Q: What does LDA give for Pt₃ISn₂N (space group R3m)?
A: The calculated band gap is 0.00 eV.

Task: estimate the PBE result for Zr3CoNi4Si4 (space group Pm) (on the lattice of Ti3CoNi4Si4).
Answer: calculated band gap 0.00 eV

Q: What does PBE0@PBE give for LaBiGa2O6 (space group P4/mmm) (at 10 GPa)?
A: The calculated band gap is 4.88 eV.

Q: What does GW (G0W0 from PBEsol) give for SnSi₅C₆ (space group P3m1)?
A: The calculated band gap is 1.43 eV.